Simulation summary

CoMnAlO4 (P4122)
functional: r2SCAN+U
Co-projected mean phonon frequency: 215 cm^-1
Mn-projected mean phonon frequency: 289 cm^-1
Al-projected mean phonon frequency: 409 cm^-1
O-projected mean phonon frequency: 476 cm^-1

scandium(III) telluride (C2/m)
functional: r2SCAN+rVV10
average phonon frequency: 133 cm^-1
Debye temperature θ_D from the average phonon frequency: 256 K
largest phonon band gap: 9 cm^-1
ZPVE: 24.8 meV atom⁻¹
constant-volume specific heat capacity at 298 K: 0.253 J g⁻¹ K⁻¹

CrIn2Te4 (P-3m1)
functional: r2SCAN+rVV10
In-projected mean phonon frequency: 112 cm^-1
Cr-projected mean phonon frequency: 152 cm^-1
Te-projected mean phonon frequency: 96 cm^-1

AsCdInS (R3m)
functional: r2SCAN+rVV10
Cd-projected mean phonon frequency: 95 cm^-1
In-projected mean phonon frequency: 126 cm^-1
As-projected mean phonon frequency: 176 cm^-1
S-projected mean phonon frequency: 236 cm^-1